WSeTe [P63mc], sheet, 2 layers | r²SCAN+D3(BJ) | cleaving energy 0.52 J/m²